Simulation summary

DD-RSH-CAM run on orthorhombic Zr₃N₄ in #62, P replacing N (P_N), on the 4c site with fractional coordinates (0.36, 0.25, 0.48) finished: (+2/0) CTL above the VBM = 0.46 eV, (+2/0) CTL below the CBM = 1.51 eV